Computed values

At the PBE level, tetragonal I₂Pb (space group I4₁/amd, No. 141) shows a density ρ of 5.14 g/cc, an energy relative to competing phases of 51 meV per atom and an E_coh of 2.48 eV atom⁻¹. Measurements on I2Pb (P-3m1) find a cohesive energy of 2.02 eV per atom (heats of formation). Measurements on I2Pb (hexagonal, layered, P-3m1) find a density of 6.2 g/cm³.

According to r2SCAN+rVV10, orthorhombic B₂O₄Sr (space group Aea2, No. 41) has a theoretical energy band gap of 5.7 eV.

According to r2SCAN+U, orthorhombic CrO₃Sb (space group Pnma, No. 62) has a magnetic moment of 0.0 μ_B/atom.

According to r²SCAN, rhombohedral As₂BaCo₂O₈ (space group R3̄, No. 148) has a density ρ of 5.21 g/cc, an energy relative to competing phases of 1 meV per atom and an E_coh of 4.81 eV atom⁻¹.

According to vdW-DF3-opt2, rhombohedral ordered Mg₀.₅Cd₀.₅I₂ (space group R3̄m, No. 166) has a theoretical energy band gap of 2.2 eV.

At the r2SCAN+rVV10 level, monoclinic Bi₇I₃Ir₂ (space group Cm, No. 8) shows an E_f of -0.1 eV atom⁻¹.

At the HSE06 level, monoclinic Li₂S₃Zr (space group C2/m, No. 12) shows a theoretical smallest direct gap of 2.28 eV.

At the r2SCAN+rVV10 level, tetragonal AuCsI₃ perovskite (space group I4/mmm, No. 139) shows a magnetic moment of 0.0 μ_B/atom.

According to r²SCAN, cubic C₃Fe₃Y₄ (space group P4̄3n, No. 218) has a magnetic moment of 0.0 μ_B/atom.

According to r2SCAN+U, cubic Cs₂F₆MoTl (space group Fm3̄m, No. 225) has a magnetic moment of 0.3 μ_B/atom.

According to r²SCAN, orthorhombic Al₆CoNi (space group Pmc2₁, No. 26) has a magnetic moment of 0.0 μ_B/atom.

According to r²SCAN, rhombohedral ordered Rb₀.₅Li₂.₅Sb (space group R3̄m, No. 166) has a K_0 of 23 GPa.

According to r²SCAN, RbY2AsS2 (space group P-3m1) has an energy change ΔE on giving off solid S of 3.98 eV atom⁻¹ and a relative mass loss Δm/m_0 for the first S removal step of 8.0 %.

At the r2SCAN+U level, rhombohedral Co₃O₆Te (space group R3, No. 146) shows an E_f of -1.3 eV atom⁻¹.

According to HSE06, rhombohedral B₂GeO₆Sr (space group R3̄, No. 148) has a theoretical smallest direct gap of 6.86 eV, a density ρ of 4.26 g/cc and an energy relative to competing phases of 26 meV per atom.

At the r²SCAN level, ReO(CN) (space group P3m1) shows a magnetic moment of 0.0 μ_B/atom.

At the r²SCAN level, trigonal Cr₂O₆Re (space group P3̄1m, No. 162) shows a magnetic moment of 0.1 μ_B/atom.

At the r2SCAN+U+rVV10 level, orthorhombic F₈MnTa (space group Cmmm, No. 65) shows an E_f of -3.1 eV atom⁻¹.

According to r2SCAN+rVV10, orthorhombic AgAsSiTe (space group I2₁2₁2₁, No. 24) has a V/N of 26 Å³/atom.

According to r2SCAN+rVV10, tetragonal CdCl₄FeIn₂ (space group I4̄, No. 82) has a largest atomic magnetic moment of 3.34 μB, a magnetisation μ_0M of 0.12 T and an E(lowest non-FM order) − E(FM) of 0.0 meV per magnetic atom.

According to r²SCAN, Ba2AuInO4 (space group P4/mmm) has a magnetic moment of 0.0 μ_B/atom.

According to DD-r2SCANH with spin-orbit coupling, CuAlSe2 (space group P-42c) has a difference between the lowest direct and fundamental band gaps (E_dir − E_g) in DD-r2SCANH of 0.00 eV.

According to r²SCAN, trigonal CuNiO₂ (space group P3₁21, No. 152) has a V/N of 9 Å³/atom.

At the r²SCAN level, monoclinic Cl₄Cu₃Li (space group C2, No. 5) shows a V/N of 19 Å³/atom.

According to HSEsol, rhombohedral AgBiSe₂ (space group R3̄m, No. 166) has a theoretical smallest direct gap of 1.34 eV, a density ρ of 8.24 g/cc and an energy relative to competing phases of -5 meV per atom. In the lab, AgBiSe2 (P-3m1) shows a density of 7.95 g/cm³ (300 K, X-ray density).

According to r²SCAN, Sr4MnO5 (space group Cmcm) has a largest atomic magnetic moment of 3.03 μB, a magnetisation μ_0M of 0.00 T, an absolute DOS spin polarization at E_F of 0.0 % and an E(lowest non-FM order) − E(FM) of -40 meV per magnetic atom.

According to PBE, trigonal CI₂Y₂ (space group P3̄m1, No. 164) has a magnetic moment of 0.0 μ_B/atom.

According to r2SCAN+rVV10, monoclinic Co₂O₅Ti (space group Cc, No. 9) has a V/N of 9 Å³/atom.

At the PBE level, hexagonal LiMgSn (space group P6̄m2, No. 187) shows a magnetic moment of 0.0 μ_B/atom.

At the HSE06 level, tetragonal Co₂Ge₂TiW (space group I4̄2d, No. 122) shows a theoretical energy band gap of 1.6 eV.

At the r2SCAN+U level, monoclinic AgCrO₄ (space group C2/c, No. 15) shows a magnetic moment of 0.0 μ_B/atom.

At the optB86b-vdW level, tetragonal BiFHgOSe (space group P4/nmm, No. 129) shows a V/N of 21 Å³/atom.